CsKHfF6 [P3m1, #156], under biaxial strain of +2.4% in the (0001) plane by PBE → strain energy 2.981 meV/atom, direction-averaged in-plane stress σ_ip (positive for tension) 0.987 GPa